Q: What does HSE03 give for In3Ga3As4PSb in Pm, #6 (remark: doubtful: it includes the strain energy of another functional's geometry)?
A: The energy of mixing from In3Ga3As5Sb and In3Ga3P5Sb in the Pm structure is 4.263 meV/atom.